Simulation summary

α-quartz SiO2(10-10) surface with 7.6 vicinal Si-OH groups per nm², etch step (*O)3SiF + HF(g) + NH3(g) → (*O)2SiF2 + *OH + NH3(g) (HF breaking the Si-O back bond, with NH3 as the proton's relay), 1.31 nm² surface cell by HSE06-D3(BJ)//r²SCAN+rVV10 with a CCSD(T) cluster correction (remark: r2SCAN+rVV10 missed its lab check on barriers; a higher saddle may lie on the way; a proton is already shared or passed in the adsorbed state; the reference surface relaxed to a lower form) -> energy barrier from the adsorbed reactants to the transition state 1.88 eV